SiHOC(CF3)(CHC(CF3)(O))* → hfac* + SiH* on Ir(100), hfac: hexafluoroacetylacetonate
functional: r2SCAN+rVV10//rev-vdW-DF2
remark: not checked against measurements
ΔE of reaction with adsorbates at infinite separation: -0.81 eV

(111) CdF2 surface, ligand transfer F* + BCl3 → Cl* + BFCl2, which hands Cl to a top Cd atom (originally bonded to 7 F), in-plane supercell area: 1.50 nm2
functional: ωB97M-V//r2SCAN+rVV10
remark: not checked against measurements
energy of the most stable bound state found, relative to the separated reactants: -2.86 eV
ΔE_r from the lowest-energy bound state found to the separated products: 1.48 eV

beta-Si3N4 (space group P63/m), Os on Si's site, charge -1, spin 1/2, about Cs symmetry, nucleus: N with 3 Si at 1.72 to 1.75 Å, 4.55 Å from the atom with the most spin, mean of 2 alike
functional: r2SCAN on HSE06 geometries
remark: in a test radical the isotropic part was over 25% off the all-electron value
isotropic hyperfine parameter A_iso of ¹⁴N: 4.64 MHz
dipolar hyperfine coupling T of ¹⁴N (A∥ = A_iso + 2T): 0.53 MHz

reaction Ru(chd)(CO)3(g) + 4/3 O3(g) → Ru(s) + C6H6(g) + 3 CO2(g) + H2O(g), chd: 1,3-cyclohexadiene
functional: optB88-vdW//rev-vdW-DF2
remark: this method missed its lab check, putting depositions too far uphill
E_elec(products) − E_elec(reactants): -11.16 eV
Gibbs free energy of reaction at 200 °C and 1 bar partial pressure of each gas: -12.69 eV
Gibbs free energy of reaction at 300 °C and 1 bar partial pressure of each gas: -13.02 eV
Gibbs free energy of reaction at 400 °C and 1 bar partial pressure of each gas: -13.34 eV

SiH3N(CH3)2(ads) → SiH2N(CH3)2(ads) + H(ads) on Si-terminated tetragonal WSi2(112), N(CH3)2-precovered at 4.0 nm⁻², periodic surface cell of 1.24 square nanometres
functional: harmonic transition-state theory on r2SCAN+rVV10//rev-vdW-DF2
remark: the same calculation in rev-vdW-DF2 missed its lab check on clean surfaces' barriers; may be too fast, as any rise to the separated fragments isn't counted
log10 k_f(200 °C) in s⁻¹: -1.0
log10 k_f(300 °C) in s⁻¹: 1.2
log10 k_f(400 °C) in s⁻¹: 2.7
decadic logarithm of the reactive sticking coefficient at 300 °C in the absence of blocking by the layer: -12.0

HfO2(001) (monoclinic, hydroxylated, bridging OH at 7.6 nm⁻²), Hf atom (in C7H11HfN; bonded to N and 5 C, and to 3 O of the surface) of the adsorbed product of the step O-H* + O-Hf(C5H5)(NMe2)2* → (O)2Hf(C5H5)(NMe2)* + HNMe2 (earlier: HfCp(NMe2)3 binds at O-H and loses NMe2 as HNMe2), adsorbate coverage of 0.95 per nm²
functional: r2SCAN ΔSCF on r2SCAN+rVV10 geometries
remark: not checked against measurements; the product may have lower forms; less sure for a transition metal in a compound
Hf 4f7/2 CLS (reference: Hf coordinated to 3 N and 5 C in a free CpHf(NMe2)3 molecule): 0.93 eV
initial-state part of the Hf 4f7/2 shift (relative to Hf bonded to 3 N and 5 C in gaseous HfCp(NMe2)3): 1.69 eV
final-state (screening) part of the Hf 4f7/2 shift (relative to Hf bonded to 3 N and 5 C in gaseous HfCp(NMe2)3): -0.76 eV

α-cristobalite SiO2(101) with 4.9 single silanols per nm², band of the rock of CH3 bonded to C (mixed with the rock of CH2 bonded to C and Ru; the higher in wavenumber of 2 such; one mode per cell) at the reacting site after the step O-H* + Ru(EtCp)(dmpd) → O-Ru(dmpd)* + EtCpH (dmpd = 2,4-dimethylpentadienyl), 1.6 nm² cell
functional: DFT-PBEsol
remark: not checked against measurements; the product may have lower forms; rough, from few k-points
IR intensity per cell summed over both in-plane directions: 3.6 km/mol

wurtzite AlN (space group P63mc), S on N's site, charge 0, spin 1/2, about Cs symmetry, nucleus: N with 4 Al at 1.88 to 1.89 Å, 1.89 Å from the atom with the most spin
functional: r2SCAN on HSE06 geometries
e²Qq/h (¹⁴N): -0.38 MHz
N↑ − N↓ in the atom's Voronoi cell: 0.037 electrons